| Formula | Symmetry | Theory | Result |
|---|---|---|---|
| orthorhombic rubidium triborate | P2$_1$2$_1$2$_1$ | r2SCAN+SOC | valence spin splitting 6 meV; conduction spin splitting 0.00 meV |
| rhombohedral Ba$_3$Te$_2$O$_9$ | R$\bar{3}$c | r2SCAN+SOC | valence spin splitting 0.00 meV; valence spin splitting coefficient α 0.00 eV Å; conduction spin splitting 0.00 meV; conduction spin splitting coefficient α 0.00 eV Å |
| Pb4SnF10 | R-3m | r2SCAN+SOC | valence spin splitting 0.00 meV; valence spin splitting coefficient α 0.00 eV Å; conduction spin splitting 0.00 meV; conduction spin splitting coefficient α 0.00 eV Å |
| rhombohedral BaSrNI | R$\bar{3}$m | r2SCAN+SOC | valence spin splitting 0.00 meV; valence spin splitting coefficient α 0.00 eV Å; conduction spin splitting 0.00 meV; conduction spin splitting coefficient α 0.00 eV Å |